Formula	Space group	System	Method	Remark	Result	experiment
L10 MnGa	-	-	CHGNet 0.3.0 (machine-learned potential)	without LO-TO splitting	highest-frequency Γ mode without LO–TO splitting 185 cm^-1	-
AlBNP	P-6m2	-	DFT (LDA)	-	atomic volume 13.9 Å³/atom	-
As2Se3	-	2D slab	HSE06@PBE	-	electron affinity 4.31 eV	-
ZrZn3	Pm-3m	-	DFT-PBE	-	atomic volume 16.9 Å³/atom	-
Ag3NbS4	P-43m	-	PET-MAD-S 1.6 (machine-learned potential)	-	v_L (polycrystal) 3.200 km s⁻¹; aggregate shear-wave velocity V_S 1.901 km s⁻¹; θ_D^el 205.9 K	-
CdSnP2 chalcopyrite	-	-	PET-OMat-S (machine-learned potential)	-	elastic stiffness c44 40.75 GPa; Poisson's ratio (Voigt–Reuss–Hill average) 0.274; v_L (polycrystal) 4.512 km s⁻¹; aggregate shear-wave velocity V_S 2.519 km s⁻¹; θ_D^el 281.1 K	Debye temperature 264 K (chalcopyrite)
Mn3Co4CdO12	Im-3	-	DFT-r2SCAN	-	largest atomic spin magnetic moment 3.800 μ_B	-
BiFeO2S	P4mm	-	MACE-MPA-0 (machine-learned potential)	not the ground state	lowest q = 0 optical phonon frequency ν_opt (minus sign if imaginary) 106.5 cm^-1	-
3R-AgInO2	-	-	DFT (LDA)	-	lowest q = 0 optical phonon frequency ν_opt (minus sign if imaginary) 81.88 cm^-1	-
h-BN	P6_3/mmc	uniaxial strain ε = -1% along [1-100]	r2SCAN+rVV10	doubtful	directionally averaged hole effective mass (harmonic mean) 0.982 mₑ	-
Na2MgSe2	Ibam	-	DFT-PBEsol	-	first-shell Se bond distance (max.) 3.313 angstrom	-
MgZnGe2O4	Pm	-	PBE0@PBE	-	theoretical bandgap 3.89 eV	-
PtPd2Ni3Si3	Amm2	strained +3.38% in shear between [010] and [001]	MACE-MPA-0 (machine-learned potential)	-	E(ε) − E(0) 2.849 meV atom⁻¹; shearing stress 2.112 GPa	-
MoZrN2	P-6m2	-	DFT-PBE	-	compression modulus 280 GPa	-
columbite TiO2	-	+2% biaxial strain parallel to (100)	GFN1-xTB (tight binding)	-	directionally averaged hole effective mass (harmonic mean) 1.290 mₑ; E(ε) − E(0) 6.808 meV atom⁻¹; average in-plane normal stress (+ tensile, − compressive) 5.826 GPa	unstrained TiO2 (anatase, I41/amd): hole mass 0.8 m_e
cubic BAs	F-43m	+1.12% shear strain between [001] and [110]	TPSS	-	E(ε) − E(0) 0.789 meV atom⁻¹; shearing stress 1.623 GPa	-